Relaxed structures from a DFT study of P on In's site near the interface of Al2O3 on In-terminated InP(001)

They can include metastable forms and reference structures, such as a clean host or a free molecule. Learned potentials proposed many of the starting structures, and made any amorphous part.

A periodic cell (Al58H2In55O98P49), relaxed in r2SCAN:
262
Lattice="11.8136 0 0 0 11.8136 0 0.3338 0.4991 31.6408" pbc="T T T"
In 6.459 5.721 -0.001
In 0.515 0.138 0.07
In 8.991 3.055 0.145
O 7.902 10.851 0.102
In 2.766 3.312 0.222
In 11.502 6.303 0.163
In 6.075 0.039 0.424
In 8.936 9.238 0.915
In 2.948 9.088 1.003
P 4.53 4.755 1.549
P 7.424 1.776 1.703
P 10.3 4.644 1.698
P 1.559 1.715 1.824
P 1.367 7.406 1.844
P 7.327 7.489 1.769
P 10.661 10.784 1.865
P 4.566 10.637 2.044
In 5.91 3.278 3.146
In 8.982 0.31 3.211
In 11.84 3.197 3.195
In 3.077 6.071 3.224
In 8.861 6.093 3.256
In 0.063 9.11 3.319
In 2.991 0.332 3.395
In 5.993 8.989 3.38
P 1.57 4.615 4.702
P 7.399 4.638 4.746
P 10.381 7.579 4.721
P 7.527 10.568 4.697
P 4.563 1.779 4.753
P 10.392 1.768 4.763
P 4.441 7.575 4.795
P 1.571 10.555 4.802
In 6.028 0.229 6.185
In 11.865 0.24 6.217
In 3.036 3.185 6.242
In 8.905 3.204 6.237
In 0.094 6.122 6.176
In 5.967 6.12 6.248
In 8.952 9.084 6.219
In 3.021 9.09 6.285
P 1.548 1.704 7.698
P 7.473 1.696 7.717
P 4.513 4.646 7.74
P 10.414 4.677 7.686
P 1.535 7.588 7.713
P 7.461 7.615 7.699
P 10.42 10.546 7.714
P 4.54 10.579 7.688
In 3.038 0.223 9.162
In 8.959 0.223 9.191
In 6.018 3.183 9.211
In 11.877 3.19 9.17
In 3.018 6.118 9.189
In 8.953 6.151 9.18
In 5.986 9.09 9.179
In 11.876 9.054 9.207
P 4.51 1.706 10.636
P 4.524 7.578 10.647
P 1.54 10.565 10.634
P 10.46 1.678 10.668
P 1.544 4.648 10.664
P 7.522 4.67 10.7
P 10.428 7.557 10.729
P 7.476 10.552 10.653
In 5.999 0.242 12.095
In 2.956 3.087 12.129
In 3.002 9.054 12.058
In 8.94 9.085 12.142
In 0.188 0.282 12.204
In 9.02 3.16 12.153
In 5.999 6.129 12.165
In 11.928 6.074 12.223
P 4.473 10.545 13.479
P 7.435 1.792 13.563
P 4.455 4.631 13.563
P 1.508 7.676 13.64
P 10.39 10.594 13.595
P 1.4 1.913 13.704
P 7.493 7.603 13.652
P 10.49 4.565 13.859
In 2.98 0.318 14.787
In 8.971 0.382 15
In 2.943 6.084 14.997
In 5.993 9.193 14.978
In 5.913 3.196 15.086
In 11.729 9.056 15.138
In 8.918 6.105 15.21
P 11.107 3.97 15.973
P 1.412 10.771 16.329
P 4.62 1.438 16.414
P 4.558 7.572 16.421
P 7.323 10.846 16.442
P 1.387 4.628 16.546
P 10.495 1.868 16.569
P 7.386 4.589 16.655
P 10.465 7.484 16.764
In 2.94 9.138 17.424
In 8.794 9.158 17.532
In 3 2.87 17.604
In 6.277 6.458 17.953
In 0.367 0.429 18.151
In 8.806 3.015 18.185
O 1.466 7.965 18.346
In 6.021 0.36 18.444
In 0.432 6.184 18.464
O 7.249 8.145 18.569
O 1.484 2.038 18.787
O 7.762 1.398 19.136
O 4.364 3.321 19.118
H 9.579 4.082 19.308
O 2.628 10.17 19.29
O 8.573 10.255 19.359
O 3.31 5.988 19.646
O 4.268 0.688 19.733
Al 1.279 9.01 19.734
O 5.585 10.259 19.793
O 0.649 4.601 19.904
O 6.011 5.827 19.95
Al 7.09 9.306 19.91
Al 4.534 4.82 19.968
O 11.39 9.363 19.997
O 11.464 11.822 20.042
Al 1.068 2.926 20.238
Al 10.052 10.668 20.313
Al 3.929 10.853 20.307
O 11.675 6.951 20.616
Al 4.32 2.232 20.724
Al 7.91 1.415 20.949
O 11.354 2.475 20.998
O 6.196 2.174 21.099
Al 3.023 6.798 21.129
O 2.219 8.326 21.083
O 2.54 2.925 21.223
O 9.478 0.451 21.334
Al 0.378 5.498 21.392
O 7.1 8.232 21.368
Al 6.138 6.711 21.524
Al 10.915 8.345 21.493
O 4.693 4.012 21.558
O 9.515 9.55 21.597
O 8.473 3.057 21.69
Al 11.314 0.808 21.791
O 3.132 10.639 21.972
Al 10.198 3.259 22.13
Al 6.632 3.67 22.107
O 2.047 5.641 22.123
O 4.476 6.897 22.124
O 7.244 11.947 22.123
O 4.216 1.162 22.323
O 10.857 4.89 22.395
O 1.186 0.896 22.531
O 6.854 5.434 22.538
Al 3.003 4.067 22.58
O 9.809 7.388 22.624
Al 2.112 9.245 22.616
Al 8.413 8.567 22.668
O 0.293 9.051 22.673
Al 5.889 1.058 22.797
Al 8.893 11.513 23.004
Al 2.799 12.121 22.985
O 10.792 11.46 23.202
O 10.912 2.289 23.436
O 6.425 2.667 23.555
Al 10.175 6.023 23.647
O 1.548 3.714 23.754
O 2.832 8.093 23.78
Al 0.974 2.026 23.947
O 4.091 4.729 23.859
O 8.484 9.979 23.852
Al 3.76 6.548 23.968
O 7.554 7.699 24.011
Al 11.72 10.219 23.974
O 8.747 1.112 24.146
Al 7.146 6.013 24.24
O 1.739 10.329 24.227
O 8.858 5.187 24.437
O 2.729 1.216 24.531
O 6.074 0.425 24.571
O 11.656 6.351 24.588
Al 7.244 1.737 24.791
O 5.263 6.838 24.844
Al 1.116 5.09 24.865
Al 10.217 1.631 25.092
Al 2.351 8.967 25.247
Al 8.122 8.949 25.282
O 12.005 1.412 25.403
Al 4.972 4.522 25.376
O 6.709 4.748 25.408
O 2.556 5.939 25.377
O 10.943 9.558 25.405
O 6.312 9.559 25.573
O 9.394 7.581 25.747
Al 8.443 4.125 25.892
Al 11.313 7.758 25.869
O 10.143 3.313 25.973
Al 5.362 8.157 26.042
Al 6.03 11.234 26.044
Al 3.638 1.371 26.051
O 4.558 2.937 26.12
O 7.751 2.493 26.24
O 0.988 4.265 26.446
O 1.195 8.308 26.378
O 3.684 8.735 26.358
O 9.676 0.459 26.479
O 4.516 11.791 26.733
O 8.542 9.717 26.889
Al 10.219 10.514 26.88
Al 0.707 0.961 26.988
O 4.455 5.303 26.997
Al 2.575 5.068 27.137
Al 11.359 3.579 27.239
O 11.051 6.523 27.193
Al 9.286 6.636 27.232
O 6.522 7.444 27.234
O 12.022 11.16 27.233
O 2.347 1.422 27.301
O 8.598 5.042 27.433
O 6.89 12.075 27.395
Al 8.376 1.281 27.584
Al 2.558 8.069 27.744
Al 4.776 3.623 27.886
O 11.5 1.982 28.039
O 1.887 6.408 28.102
Al 7.621 8.855 28.247
Al 5.518 6.311 28.255
O 3.035 3.774 28.364
O 10.774 9.417 28.413
O 4.119 7.526 28.536
Al 5.353 12.137 28.528
O 4.854 2.049 28.613
O 6.12 4.612 28.639
Al 12.047 6.122 28.555
O 6.046 9.679 28.609
O 8.807 7.469 28.654
O 8.528 2.67 28.754
O 11.64 4.418 28.819
Al 0.377 10.352 28.767
Al 3.035 1.899 28.932
Al 7.851 4.249 28.906
O 1.968 9.506 28.853
O 9.192 12.118 29.026
O 3.655 11.926 29.331
Al 10.642 1.211 29.419
Al 5.142 8.542 29.561
Al 9.979 8.394 29.674
O 11.439 7.1 29.805
O 8.44 9.536 29.757
O 6.097 7.084 29.919
O 11.777 11.699 29.897
Al 2.993 10.485 29.971
Al 8.029 11.206 29.992
O 6.425 12.015 30.013
O 1.72 2.14 30.143
Al 0.555 3.488 30.173
O 8.111 4.834 30.609
O 10.899 2.476 30.724
O 4.148 9.358 30.711
H 4.284 3.001 30.863
O 1.277 4.734 31.189
O 10.364 8.452 31.424
O 2.101 10.827 31.438

A periodic cell (Al58H2In55O98P49), relaxed in r2SCAN:
262
Lattice="11.8136 0 0 0 11.8136 0 0.3338 0.4991 31.6408" pbc="T T T"
In 6.441 5.708 0.003
In 0.488 0.137 0.072
In 8.969 3.049 0.149
O 7.87 10.853 0.107
In 2.74 3.299 0.227
In 11.497 6.278 0.165
In 6.039 0.038 0.419
In 8.894 9.217 0.891
In 2.908 9.083 0.991
P 4.495 4.752 1.534
P 7.384 1.775 1.69
P 10.263 4.639 1.694
P 1.512 1.712 1.82
P 1.334 7.402 1.835
P 7.282 7.481 1.759
P 10.616 10.771 1.842
P 4.522 10.635 2.03
In 5.861 3.266 3.132
In 8.931 0.292 3.186
In 11.778 3.179 3.192
In 3.033 6.059 3.211
In 8.812 6.081 3.245
In 11.823 9.098 3.3
In 2.935 0.315 3.382
In 5.937 8.978 3.364
P 4.503 1.769 4.728
P 10.32 1.751 4.749
P 1.509 4.605 4.672
P 7.342 4.627 4.728
P 10.325 7.569 4.699
P 7.468 10.558 4.67
P 4.384 7.567 4.778
P 1.51 10.541 4.783
In 11.846 6.104 6.148
In 5.955 0.207 6.155
In 11.789 0.216 6.194
In 2.958 3.166 6.205
In 8.824 3.178 6.227
In 5.903 6.104 6.227
In 8.884 9.068 6.189
In 2.953 9.075 6.269
P 10.352 4.654 7.645
P 1.48 1.677 7.66
P 7.367 1.677 7.699
P 4.416 4.635 7.692
P 1.46 7.575 7.687
P 7.389 7.609 7.666
P 10.339 10.53 7.687
P 4.466 10.569 7.667
In 2.945 0.196 9.143
In 11.803 3.153 9.123
In 8.883 6.128 9.126
In 8.852 0.189 9.156
In 5.865 3.146 9.175
In 2.953 6.114 9.16
In 11.788 9.03 9.177
In 5.909 9.074 9.153
P 10.343 1.675 10.595
P 1.457 4.641 10.61
P 7.378 4.665 10.573
P 4.439 7.58 10.625
P 1.467 10.522 10.612
P 7.373 10.533 10.642
P 4.364 1.685 10.658
P 10.342 7.535 10.684
In 8.848 3.178 12.028
In 5.886 0.219 12.097
In 2.893 3.197 12.13
In 5.951 6.129 12.104
In 2.907 9.01 12.078
In 8.838 9.033 12.113
In 11.79 11.991 12.096
In 11.861 6.071 12.178
P 7.385 1.723 13.504
P 4.469 4.629 13.54
P 4.355 10.534 13.501
P 1.294 1.791 13.637
P 10.369 4.509 13.648
P 7.433 7.542 13.648
P 10.29 10.522 13.559
P 1.492 7.579 13.662
P 10.991 2.437 14.301
In 8.878 0.297 15.019
In 5.917 3.142 15.026
In 5.927 9.163 14.984
In 2.907 12.04 14.979
In 3.006 6.025 15.068
In 11.623 8.954 15.07
In 8.974 6.091 15.207
P 10.574 1.723 16.334
P 1.552 4.373 16.339
P 4.687 1.361 16.403
P 1.296 10.654 16.394
P 4.55 7.573 16.488
P 7.288 10.741 16.462
P 7.41 4.55 16.601
P 10.504 7.425 16.749
In 2.881 9.087 17.53
In 8.859 9.111 17.517
In 3.089 2.799 17.577
In 6.367 6.447 17.91
In 8.957 2.963 17.979
In 1.613 5.699 18.349
In 6.125 0.328 18.425
O 1.458 7.757 18.399
O 7.327 8.105 18.601
In 1.125 11.725 18.696
O 1.612 1.92 18.87
O 7.848 1.425 19.083
O 4.398 3.345 19.133
H 9.748 3.887 19.204
O 2.746 10.376 19.211
O 8.611 10.253 19.371
O 3.336 5.991 19.685
O 4.404 0.716 19.753
O 5.648 10.234 19.819
O 6.036 5.875 19.94
Al 0.844 8.32 19.901
Al 7.148 9.298 19.902
O 0.785 4.598 19.962
Al 4.619 4.821 19.985
O 11.184 9.238 19.979
Al 1.15 2.881 20.266
Al 10.06 10.697 20.344
Al 4.041 10.884 20.321
O 11.639 11.666 20.287
Al 4.405 2.254 20.73
Al 7.985 1.456 20.902
O 11.819 7.076 20.89
O 11.427 2.468 21.008
O 2.271 8.372 21.007
O 6.275 2.22 21.087
Al 3.099 6.857 21.194
O 9.547 0.501 21.309
O 2.618 2.922 21.263
Al 0.457 5.505 21.428
O 7.149 8.259 21.39
Al 6.208 6.732 21.519
O 4.757 4.046 21.573
O 8.54 3.096 21.677
Al 10.825 8.438 21.651
O 9.488 9.703 21.739
Al 11.372 0.814 21.856
O 3.197 10.676 21.97
Al 10.261 3.271 22.112
Al 6.727 3.691 22.11
O 2.138 5.669 22.146
O 4.556 6.937 22.129
O 7.308 11.973 22.088
O 4.293 1.185 22.331
O 10.883 4.925 22.369
O 6.919 5.462 22.54
O 1.246 0.917 22.573
Al 3.069 4.076 22.6
Al 2.135 9.308 22.559
O 9.754 7.441 22.675
Al 8.357 8.639 22.741
O 0.311 9.163 22.665
Al 5.968 1.081 22.786
Al 8.931 11.506 22.99
Al 2.87 12.159 22.999
O 10.813 11.525 23.284
O 10.968 2.322 23.436
O 6.488 2.692 23.552
Al 10.192 6.041 23.637
O 2.834 8.112 23.723
O 1.578 3.755 23.754
O 4.13 4.754 23.877
O 8.45 10.031 23.93
Al 1.032 2.06 23.97
Al 3.766 6.566 23.991
Al 11.777 10.295 24.02
O 8.783 1.139 24.124
O 7.531 7.735 24.062
O 1.793 10.368 24.229
Al 7.177 6.035 24.252
O 8.887 5.215 24.444
O 2.784 1.272 24.538
O 6.12 0.443 24.561
O 11.672 6.382 24.571
Al 7.291 1.753 24.79
Al 1.133 5.122 24.869
O 5.262 6.851 24.871
Al 10.254 1.634 25.071
Al 2.374 8.976 25.213
Al 8.117 8.977 25.339
O 12.044 1.433 25.411
Al 5.007 4.562 25.395
O 6.743 4.776 25.419
O 2.568 5.977 25.374
O 10.964 9.587 25.41
O 6.314 9.585 25.613
O 9.406 7.615 25.764
Al 8.476 4.14 25.894
Al 11.324 7.789 25.87
O 10.171 3.328 25.957
Al 6.047 11.268 26.04
Al 3.665 1.413 26.07
O 4.588 2.974 26.133
Al 5.376 8.173 26.064
O 7.776 2.513 26.244
O 3.694 8.756 26.335
O 1.009 4.292 26.446
O 1.214 8.328 26.35
O 9.695 0.478 26.472
O 4.534 11.823 26.733
O 8.559 9.741 26.929
Al 10.233 10.538 26.891
Al 0.726 0.985 27.003
O 4.469 5.333 27.008
Al 2.593 5.094 27.147
Al 11.375 3.599 27.233
O 11.074 6.547 27.186
Al 9.307 6.656 27.241
O 6.552 7.461 27.242
O 12.035 11.183 27.237
O 2.365 1.454 27.311
O 8.634 5.055 27.436
O 6.902 12.101 27.395
Al 8.394 1.296 27.58
Al 2.572 8.101 27.727
Al 4.793 3.649 27.895
O 11.507 2.005 28.04
O 1.904 6.44 28.096
Al 5.539 6.332 28.259
Al 7.646 8.864 28.279
O 3.052 3.805 28.373
O 10.796 9.428 28.419
O 4.141 7.562 28.51
Al 5.363 12.17 28.526
O 4.864 2.076 28.618
O 6.147 4.629 28.627
Al 12.066 6.144 28.552
O 6.081 9.689 28.647
O 8.829 7.477 28.671
O 8.564 2.683 28.752
O 11.649 4.441 28.811
O 1.984 9.533 28.835
Al 0.39 10.375 28.771
Al 3.046 1.929 28.948
Al 7.875 4.26 28.904
O 9.192 12.122 29.02
O 3.667 11.95 29.334
Al 10.63 1.236 29.412
Al 5.149 8.556 29.571
Al 10.007 8.401 29.686
O 11.468 7.123 29.804
O 8.472 9.548 29.784
O 6.091 7.088 29.924
O 11.77 11.723 29.889
Al 3.002 10.506 29.964
Al 8.025 11.217 29.993
O 6.429 12.041 30.006
O 1.715 2.164 30.14
Al 0.542 3.502 30.171
O 8.107 4.838 30.608
O 10.888 2.492 30.721
O 4.142 9.369 30.709
H 4.256 2.97 30.875
O 1.26 4.749 31.19
O 10.356 8.424 31.441
O 2.082 10.833 31.416

A periodic cell (Al58H2In55O98P49, charge +1, net moment 1 μB), relaxed in r2SCAN:
262
Lattice="11.8136 0 0 0 11.8136 0 0.3338 0.4991 31.6408" pbc="T T T"
In 0.52 0.147 0.06
In 9 3.06 0.141
O 7.91 10.861 0.098
In 2.766 3.321 0.21
In 11.515 6.305 0.157
In 6.082 0.05 0.418
In 8.943 9.245 0.901
In 2.955 9.099 1
P 4.533 4.768 1.547
P 7.429 1.788 1.702
P 10.306 4.656 1.697
P 1.561 1.731 1.822
P 1.372 7.418 1.843
P 7.333 7.501 1.766
P 10.663 10.797 1.86
P 4.572 10.653 2.041
In 5.919 3.296 3.136
In 8.987 0.325 3.202
In 0.036 3.22 3.191
In 3.089 6.093 3.216
In 8.872 6.111 3.248
In 0.07 9.128 3.307
In 2.999 0.354 3.382
In 6.003 9.008 3.37
P 4.569 1.802 4.749
P 1.576 4.647 4.705
P 7.406 4.66 4.742
P 10.388 7.603 4.72
P 7.527 10.592 4.7
P 10.391 1.794 4.757
P 4.447 7.602 4.796
P 1.576 10.581 4.794
In 6.028 0.255 6.179
In 11.87 0.271 6.193
In 3.049 3.219 6.227
In 8.908 3.227 6.231
In 5.98 6.149 6.232
In 0.109 6.162 6.173
In 8.96 9.11 6.208
In 3.034 9.13 6.274
P 1.562 1.729 7.684
P 7.464 1.725 7.725
P 4.526 4.678 7.736
P 10.427 4.703 7.677
P 1.543 7.649 7.723
P 7.465 7.647 7.697
P 4.539 10.618 7.705
P 10.422 10.591 7.703
In 11.898 3.213 9.136
In 8.944 0.24 9.177
In 3.037 0.27 9.167
In 6.012 3.212 9.215
In 3.053 6.18 9.159
In 8.966 6.18 9.153
In 5.998 9.127 9.173
In 11.888 9.136 9.202
P 10.445 1.727 10.642
P 1.549 4.713 10.617
P 4.499 1.738 10.679
P 7.539 4.698 10.686
P 4.539 7.628 10.661
P 10.427 7.626 10.686
P 7.474 10.582 10.675
P 1.535 10.654 10.691
In 6.022 0.285 12.129
In 9.027 3.199 12.142
In 3.035 3.282 12.083
In 0.135 6.175 12.142
In 6.05 6.179 12.145
In 3.014 9.107 12.066
In 8.94 9.094 12.143
In 11.844 0.284 12.207
P 4.473 10.59 13.505
P 7.504 1.791 13.593
P 4.537 4.685 13.578
P 1.553 7.684 13.629
P 1.452 1.974 13.685
P 10.638 4.575 13.744
P 7.569 7.565 13.683
P 10.361 10.579 13.653
In 3.022 0.298 14.954
In 2.998 6.103 15.002
In 5.993 9.149 14.976
In 8.928 0.318 15.109
In 5.973 3.201 15.076
P 11.948 3.247 15.075
In 11.795 9.055 15.125
In 9.022 6.017 15.227
P 4.665 1.498 16.447
P 1.415 4.587 16.399
P 4.601 7.536 16.44
P 1.435 10.741 16.387
P 7.264 10.775 16.47
P 10.424 1.633 16.713
P 7.458 4.56 16.661
P 10.491 7.482 16.747
In 2.969 9.071 17.452
In 2.991 2.888 17.623
In 8.805 9.146 17.563
In 6.333 6.423 17.974
In 0.32 0.378 18.224
In 8.857 2.977 18.218
O 1.46 7.9 18.334
In 6.026 0.338 18.485
In 0.299 6.188 18.469
O 7.279 8.118 18.599
O 1.469 2.018 18.763
O 7.761 1.393 19.147
O 4.368 3.304 19.12
H 9.604 4.118 19.284
O 2.634 10.113 19.29
O 8.576 10.256 19.369
O 3.344 5.98 19.629
O 4.254 0.663 19.728
Al 1.262 8.965 19.721
O 0.654 4.596 19.848
O 5.589 10.243 19.799
Al 7.099 9.295 19.931
Al 4.549 4.801 19.973
O 6.037 5.793 19.957
O 11.364 9.319 19.951
O 11.521 11.765 20.147
Al 1.063 2.91 20.217
Al 10.058 10.662 20.34
Al 3.922 10.826 20.312
O 11.638 6.917 20.592
Al 4.312 2.208 20.733
Al 7.905 1.4 20.964
O 11.349 2.468 20.977
O 6.187 2.153 21.099
Al 3.028 6.775 21.115
O 2.192 8.287 21.075
O 2.531 2.913 21.207
O 9.474 0.442 21.338
Al 0.377 5.472 21.368
O 7.099 8.219 21.379
Al 6.142 6.695 21.532
Al 10.899 8.322 21.482
O 4.688 3.989 21.56
O 9.513 9.529 21.597
O 8.468 3.047 21.681
Al 11.315 0.81 21.836
O 3.124 10.61 21.965
Al 10.194 3.246 22.121
Al 6.623 3.653 22.11
O 2.041 5.614 22.09
O 4.474 6.882 22.115
O 7.237 11.929 22.128
O 4.208 1.132 22.322
O 10.862 4.872 22.382
O 1.193 0.887 22.547
O 6.85 5.416 22.543
Al 2.998 4.052 22.577
O 9.805 7.367 22.618
Al 2.099 9.22 22.604
Al 8.413 8.551 22.679
O 0.279 9.04 22.652
Al 5.881 1.036 22.809
Al 8.886 11.505 23.018
Al 2.794 12.085 22.999
O 10.78 11.448 23.22
O 10.916 2.257 23.411
O 6.416 2.65 23.554
Al 10.179 6.005 23.642
O 1.549 3.705 23.752
O 2.822 8.074 23.769
O 4.088 4.72 23.854
O 8.482 9.965 23.855
Al 0.996 2.014 23.959
Al 3.76 6.537 23.971
O 7.554 7.685 24.015
Al 11.713 10.2 23.968
O 8.74 1.112 24.144
Al 7.15 5.999 24.242
O 1.736 10.314 24.209
O 8.861 5.17 24.429
O 2.736 1.2 24.539
O 6.071 0.412 24.577
O 11.658 6.338 24.582
Al 7.236 1.73 24.799
O 5.263 6.826 24.842
Al 1.117 5.081 24.867
Al 10.218 1.618 25.088
Al 2.351 8.954 25.238
Al 8.121 8.937 25.29
O 12.006 1.413 25.404
Al 4.971 4.516 25.375
O 6.71 4.735 25.407
O 2.557 5.931 25.374
O 10.943 9.543 25.403
O 6.313 9.549 25.574
O 9.393 7.569 25.747
Al 8.446 4.115 25.89
Al 11.313 7.746 25.868
O 10.146 3.304 25.96
Al 5.364 8.146 26.042
Al 3.643 1.362 26.059
O 4.561 2.93 26.12
Al 6.031 11.221 26.052
O 7.752 2.486 26.245
O 3.684 8.727 26.348
O 0.991 4.256 26.446
O 1.196 8.299 26.371
O 9.676 0.45 26.472
O 4.517 11.781 26.741
O 8.544 9.709 26.892
Al 10.221 10.506 26.878
Al 0.707 0.958 26.989
O 4.457 5.297 26.996
Al 2.577 5.062 27.14
Al 11.357 3.574 27.235
O 11.053 6.515 27.191
Al 9.287 6.629 27.235
O 6.527 7.436 27.232
O 12.022 11.155 27.226
O 2.347 1.417 27.304
O 8.606 5.032 27.43
O 6.892 12.069 27.397
Al 8.38 1.273 27.584
Al 2.56 8.066 27.74
Al 4.781 3.619 27.886
O 11.498 1.979 28.038
O 1.89 6.405 28.1
Al 5.522 6.306 28.254
Al 7.626 8.847 28.252
O 3.038 3.769 28.365
O 10.777 9.414 28.412
O 4.123 7.524 28.529
Al 5.354 12.135 28.53
O 4.857 2.046 28.615
O 6.127 4.607 28.635
Al 12.05 6.118 28.552
O 6.053 9.675 28.611
O 8.811 7.463 28.658
O 8.542 2.663 28.756
O 11.639 4.414 28.815
O 1.969 9.505 28.849
Al 0.379 10.352 28.764
Al 3.038 1.897 28.932
Al 7.857 4.241 28.904
O 9.195 12.108 29.019
O 3.656 11.926 29.335
Al 10.637 1.212 29.416
Al 5.142 8.54 29.559
Al 9.986 8.391 29.674
O 11.443 7.098 29.802
O 8.444 9.53 29.766
O 6.098 7.082 29.917
O 11.78 11.702 29.892
Al 2.992 10.484 29.967
Al 8.03 11.201 29.988
O 6.428 12.012 30.013
O 1.727 2.146 30.149
Al 0.557 3.49 30.168
O 8.116 4.832 30.607
O 10.903 2.475 30.725
O 4.147 9.356 30.709
H 4.296 3.023 30.86
O 1.274 4.742 31.184
O 10.378 8.455 31.424
O 2.102 10.832 31.437
In 6.799 6.222 31.635
